Calculated properties

Sn2TeSe6 (C2/m) | r2SCAN+rVV10 | compression modulus: 30 GPa
Rb4MnF6 (R-3c) | r2SCAN+U | compression modulus: 31 GPa
iron vanadium chloride (FeVCl6) (C2/c) | r2SCAN+U+rVV10 | compression modulus: 19 GPa
La-Ni-Ga compound LaNi3Ga2 (P6/mmm) | DFT (r2SCAN) | compression modulus: 126 GPa
Ta-Nb-Ir compound Ta3Nb3Ir2 (Pmm2) | DFT (r2SCAN) | compression modulus: 247 GPa
Ca2Ir4GeAs3 (P-4m2) | DFT (r2SCAN) | compression modulus: 152 GPa
AsP (R-3m) | r2SCAN+rVV10 | compression modulus: 40 GPa
yttrium gold oxide (YAu2O4) (C2/c) | DFT (r2SCAN) | compression modulus: 159 GPa
rubidium ytterbium sulfide (RbYbS2) (R-3m) | r2SCAN+rVV10 | compression modulus: 47 GPa
Zr6Ge2Si (P-62m) | DFT (r2SCAN) | compression modulus: 128 GPa
BSF (P2_1/m) | r2SCAN+rVV10 | compression modulus: 22 GPa
Co-Rh-Al compound CoRh4Al5 (P4/mmm) | DFT (r2SCAN) | compression modulus: 208 GPa
vanadium sulfide (VS2) (P6_3mc) | r2SCAN+rVV10 | compression modulus: 48 GPa
lanthanum iron silver nitride (La2FeAgN) (P4/mmm) | DFT (r2SCAN) | compression modulus: 87 GPa
C16H14O10 (P-1) | r2SCAN+rVV10 | compression modulus: 21 GPa
Y2Cr3O12 (Fddd) | DFT (r2SCAN) | compression modulus: 75 GPa
Pd-Cu-Au compound Pd3Cu3Au2 (Pmmm) | DFT (r2SCAN) | compression modulus: 168 GPa
C14H8CuF4N4O4 (P-1) | r2SCAN+rVV10 | compression modulus: 17 GPa
CoPSe (Pbca) | DFT (r2SCAN) | compression modulus: 138 GPa
scandium tin sulfide (Sc2SnS) (R3m) | DFT (r2SCAN) | compression modulus: 86 GPa
MgSnP2O7 (P-1) | DFT (r2SCAN) | compression modulus: 58 GPa
α-OsP4 | DFT (r2SCAN) | compression modulus: 177 GPa
WSeS (P-6m2) | r2SCAN+rVV10 | compression modulus: 56 GPa
vanadium tin antimonide (VSnSb) (Fmmm) | DFT (r2SCAN) | compression modulus: 79 GPa
LaAg3(CN)6·3H2O (P6_3/mcm) | r2SCAN+rVV10 | compression modulus: 38 GPa
TiTa2Pt (P42/mmc) | DFT (r2SCAN) | compression modulus: 220 GPa
RhSbAs (P2_1/c) | DFT (r2SCAN) | compression modulus: 131 GPa
Zr2GaC (P63/mmc) | DFT (r2SCAN) | compression modulus: 137 GPa
barium lanthanum telluride (BaLaTe2) (R-3m) | r2SCAN+rVV10 | compression modulus: 45 GPa
Ta-Nb-Ru compound TaNbRu (P3m1) | DFT (r2SCAN) | compression modulus: 241 GPa
W-Mn-Ir compound WMnIr6 (P-6m2) | DFT (r2SCAN) | compression modulus: 333 GPa
Y-Ir-Pt-Zn compound Y3IrPt2Zn3 (P-62m) | DFT (r2SCAN) | compression modulus: 113 GPa